optB88-vdW run on ZrMoC in I41md finished: ΔE_f = -0.37 eV per atom
revPBE run on Ag2CuTi in P3m1 (remark: doubtful: it includes the strain energy of another functional's geometry) finished: ΔE_f = 0.15 eV per atom
GGA-PBEsol run on LuNi2Si2 in I4/mmm finished: ΔE_f = -0.89 eV per atom
MACE-MPA-0 (machine-learned potential) run on Au2PdSn in P-6m2 finished: ΔE_f = -0.02 eV per atom
rSCAN run on LaAl2Sb2 in P-3m1 (remark: doubtful: it includes the strain energy of another functional's geometry) finished: ΔE_f = -0.40 eV per atom
GGA-PBEsol run on CdZnSeTe in R3m finished: ΔE_f = -0.43 eV per atom
PW91 run on Zr2TaSbN4 in P-6m2 finished: ΔE_f = -0.88 eV per atom
GGA-PBE run on MoP2 in P6/mmm finished: ΔE_f = 0.44 eV per atom
GGA-PBE run on Hf2Pd in I4/mmm finished: ΔE_f = -0.52 eV per atom
PET-OMat-S+D3(BJ) (machine-learned potential) run on ordered Si0.5Sn0.5 in P-6m2 finished: ΔE_f = 0.13 eV per atom
rSCAN run on NiOs3Al4 in Im-3m finished: ΔE_f = -0.54 eV per atom
GGA-PBEsol run on PtAgCu2 in I-4m2 finished: ΔE_f = 0.01 eV per atom
GGA-PBE run on Na4BrF3 in Pm-3m finished: ΔE_f = -2.25 eV per atom
GGA-PBEsol run on RhCuAl2 in P4/mmm finished: ΔE_f = -0.66 eV per atom
r2SCAN meta-GGA run on AgCuSn in R3m finished: ΔE_f = 0.23 eV per atom
PBE+D3(BJ) run on beryllia (BeO) in F-43m finished: ΔE_f = -2.79 eV per atom [measured: BeO (hexagonal, P63mc): formation enthalpy -610.9 kJ/mol (293 K)]
PET-OMAD-S (machine-learned potential) run on MoTaCN in P4/mmm finished: ΔE_f = -0.49 eV per atom
optB86b-vdW run on ordered Sc0.5In0.5N in R-3m finished: ΔE_f = -0.98 eV per atom
GGA-PBEsol run on ScInAl2N4 in P4mm finished: ΔE_f = -1.04 eV per atom
MACE-MPA-0 (machine-learned potential) run on HfVNbN3 in I4mm (remark: not the ground state) finished: ΔE_f = -1.29 eV per atom
revPBE run on stishovite (SiO2) in P42/mnm finished: ΔE_f = -2.37 eV per atom [measured: formation enthalpy -874.4 kJ/mol (stishovite, 298 K)]
PET-OMAD-S (machine-learned potential) run on HfNbC2 in I41/amd finished: ΔE_f = -0.86 eV per atom
r2SCAN meta-GGA run on NbMoN2 in Pmm2 finished: ΔE_f = -0.88 eV per atom
DFT-LDA run on HfTaC2 in P-6m2 (remark: doubtful: it includes the strain energy of another functional's geometry) finished: ΔE_f = -0.58 eV per atom
DFT-LDA run on YAlN2 in P3m1 finished: ΔE_f = -1.59 eV per atom
GGA-PBE run on ZrVN in P4/nmm finished: ΔE_f = -1.22 eV per atom
GGA-PBE run on fluorite-type AuGa2 finished: ΔE_f = -0.24 eV per atom
rVV10 run on zirconium monosulfide (ZrS) in P4/nmm finished: ΔE_f = -1.54 eV per atom
GGA-PBEsol run on MoRu2Al in Fm-3m finished: ΔE_f = -0.29 eV per atom
SevenNet-0 (machine-learned potential) run on TaMoC2 in P-3m1 finished: ΔE_f = -0.17 eV per atom
GGA-PBEsol run on ZrSiC2 in R3m finished: ΔE_f = 0.03 eV per atom
r2SCAN meta-GGA run on Mg3Sn2S2 in R-3m finished: ΔE_f = -0.41 eV per atom